Calculated properties

compound & system & method & remark & core-level In 3d binding-energy shift (relative to its element's mean in the defect-free film) [eV] \\
\hline
amorphous InGaZnO4 of low density (5.53 g/cm³) & In atom (neighbours O at 2.02, 2.05, 2.13, 2.14 and 2.62 Å; nearest metal Zn at 3.08 Å; 2.41 Å from the defect) at an O vacancy (charge +2; the missing O was bonded to 3 In and 1 Zn; nearest metals In at 2.2 Å, In at 2.4 Å, In at 2.8 Å, In at 3.3 Å and Zn at 3.5 Å) & HSE06 ΔSCF on r2SCAN geometries & not checked against measurements; a learned potential made the glass; includes a lasting rearrangement of the glass; without the cell's charged background, about 0.2 eV higher per unit of positive charge & 0.20 \\
a-In–Ga–Zn–O with cation ratio In:Ga:Zn = 1:3:2 & In atom (with a share of the trapped electrons; neighbours O at 2.12, 2.15, 2.20 and 2.25 Å; nearest metal Ga at 2.64 Å; 2.21 Å from the defect) at an O vacancy (charge 0; the missing O was bonded to 3 In and 1 Ga; nearest metals Ga at 1.7 Å, In at 2.2 Å, In at 2.5 Å, In at 2.6 Å and Zn at 3.1 Å) & HSE06 ΔSCF on r2SCAN geometries & not checked against measurements; a learned potential made the glass & -0.43 \\